Calculated properties

trigonal V2Li2MgBaO8 (space group P-3) was studied in r²SCAN+D3(BJ)-ATM, where its V/N equals 12.0 Å³ per atom. rhombohedral lanthanum copper sulfide LaCuS2 (space group R-3m) was studied in HSE12, where its calculated band gap Eg equals 3.69 eV. hexagonal La-Zn-Ga compound LaZnGa (space group P6_3/mmc) was studied in HSEsol, where its DOS near EF (about ±0.2 eV) equals 0.350 states/eV per atom. orthorhombic cesium zinc tin silicide Cs4Zn2SnSi (space group Amm2) was studied in HISS, where its orientationally averaged effective hole mass (harmonic average) equals 0.770 m_e, its Voigt–Reuss–Hill shear modulus equals 4.62 GPa, its E_Hill equals 12.37 GPa, its maximum zone-centre vibrational frequency of the computational cell equals 334.8 cm^-1, its mixing enthalpy with respect to Cmcm Cs2ZnSi and Cmcm Cs2ZnSn equals -2.316 meV atom⁻¹ and its Poisson's ratio (Hill) equals 0.339. Within PET-MAD-S 1.6 (machine-learned potential), θ-TaN (+1.5% biaxial strain in the (10-10) plane) is found to have an E(ε) − E(0) of 9.680 meV atom⁻¹ and an average in-plane normal stress (+ tensile, − compressive) of 9.271 GPa. Within SevenNet-0 (machine-learned potential), tetragonal strontium silver selenide SrAg2Se2 (space group I4/mmm) is found to have a Voigt–Reuss–Hill shear modulus of 12.07 GPa, an E_Hill of 33.51 GPa, an energy relative to the P-3m1 phase of 55.41 meV atom⁻¹, a Poisson's ratio (Hill) of 0.389, a polycrystalline longitudinal sound velocity of 3.217 km s⁻¹ and a transverse wave speed cT in a polycrystalline solid of 1.373 km s⁻¹. Within HSE06, rhombohedral magnesium mercury zinc oxide Mg2HgZn2O5 (space group R3m) (at 6 GPa) is found to have a V/N of 12.3 Å³ per atom. hexagonal Pd-Ag compound PdAg (space group P-6m2) was studied in SevenNet-0 (machine-learned potential), where its V/N equals 16.6 Å³ per atom. orthorhombic iron boride FeB (space group Cmcm) (+1.2% biaxial strain in the (001) plane) was studied in r2SCAN, where its first-shell Fe bond distance (max.) equals 2.216 Å and its perpendicular strain ε⊥ along the (001) normal equals -0.704 %. Within HSE12s, MgLa3O (space group Pm-3m) is found to have a B0 of 58 GPa. orthorhombic La2OS2 (space group Ibam) was studied in PBEsol (remark: without LO-TO splitting), where its highest optical phonon frequency at Γ equals 467 cm^-1. La2InSbTe6 (space group Cm) was studied in SevenNet-0 (machine-learned potential) (remark: doubtful: it includes the strain energy of another functional's geometry), where its ΔHf equals -0.87 eV atom⁻¹. Within r2SCAN, rhombohedral indium gallium phosphide InGa6P7 (space group R3m) (+2% biaxial strain in the (0001) plane) is found to have a V/N of 21.7 Å³ per atom. Within PET-OMAD-S (machine-learned potential), orthorhombic rubidium magnesium gold telluride RbMgAuTe2 (space group Cmme) is found to have a ΔHf of -0.68 eV atom⁻¹. Within r2SCAN, trigonal Al3BP3Sb (space group P3m1) (at 4 GPa) (remark: doubtful: the k-mesh, or the interpolation on it, may be too coarse; without LO-TO splitting) is found to have a highest optical phonon frequency at Γ of 562 cm^-1. Within PET-OMAD-S (machine-learned potential), tetragonal Sc-Y compound Sc2Y (space group I4/mmm) (remark: without LO-TO splitting) is found to have a highest optical phonon frequency at Γ of 182 cm^-1. Within PBEsol, orthorhombic Na2SiS3 (space group Cmc2_1) is found to have a lowest zone-center optical phonon frequency (negative if imaginary) of 66.33 cm^-1, a ⟨ε∞⟩ of 3.838 and a polarization-averaged long-wavelength refractive index of 1.959. Within optB86b-vdW, tetragonal Na4OBr2 (space group I4/mmm) is found to have a calculated smallest valence-to-conduction band gap at the same k-point of 2.073 eV. Within HSEsol, monoclinic W-Mo-Ni compound WMoNi2 (space group Pm) (remark: doubtful) is found to have a mean Fermi velocity ⟨vF⟩ of 4.035 10⁵ m/s. orthorhombic barium molybdenum oxide BaMo2O4 (space group Cmcm) was studied in PBEsol, where its B0 equals 203 GPa. Within r2SCAN, tetragonal Ca-Ti-Pt compound CaTi2Pt2 (space group I4/mmm) is found to have a lowest zone-center optical phonon frequency (negative if imaginary) of 110.3 cm^-1. Within optB88-vdW, cubic Cu-Al compound Cu7Al (space group Fm-3m) is found to have a DOS near EF (about ±0.2 eV) of 0.256 states/eV per atom. tetragonal potassium sodium lithium sulfide KNaLi2S2 (space group P4mm) was studied in PBEsol, where its lowest zone-center optical phonon frequency (negative if imaginary) equals 106.9 cm^-1. orthorhombic strontium lead oxide SrPbO2 (space group Pmc2_1) was studied in r²SCAN+rVV10, where its ΔHf equals -2.14 eV atom⁻¹. tetragonal Rh-Zn-Al compound Rh2ZnAl (space group P4/mmm) was studied in HSE06, where its V/N equals 13.2 Å³ per atom. Within r2SCAN, Mg2Si2PSbAs2 (space group C2) (+1.5% biaxial strain in the (001) plane) is found to have a first-shell P bond distance (max.) of 2.554 Å and a perpendicular strain ε⊥ along the (001) normal of -1.115 %. Within HSE06, cubic scandium cobalt boride ScCo3B (space group Pm-3m) is found to have a DOS near EF (about ±0.2 eV) of 0.522 states/eV per atom, a spin polarisation of the electronic states near the Fermi level of -59.57 % and a highest spin moment of any atom of 1.987 Bohr magnetons. Within DD-r²SCANH, cubic YSeCl (space group F-43m) is found to have a strong-absorption onset (α = 10 μm⁻¹) of 4.506 eV, an optical reflectivity at a wavelength of 589 nm of 15.79 %, a n(589 nm) of 2.318, an optical constant k at λ = 589 nm of 0.000, a n(193 nm) of 2.131 and an optical constant k at λ = 193 nm of 1.685. CaB2HfO6 (space group R-3c) (-3.6% biaxial strain in the (0001) plane, other dimensions held) was studied in r2SCAN, where its static dielectric constant equals 13.8. Within PBEsol, tetragonal hafnium tantalum vanadium germanide HfTaV2Ge2 (space group P4mm) is found to have a basal-plane resistivity scaling figure of merit (ρ0λ) of 14.41 10⁻¹⁶ Ω m², a product of resistivity and electron mean free path along the c direction of 23.36 10⁻¹⁶ Ω m² and a Poisson's ratio (Hill) of 0.347. GdAgO2 (space group R-3m) was studied in r2SCAN, where its ΔHf equals -2.38 eV atom⁻¹. Within MACE-MPA-0+D3(BJ) (machine-learned potential), RbBe4As3 (space group P4/mmm) is found to have a V/N of 17.1 Å³ per atom.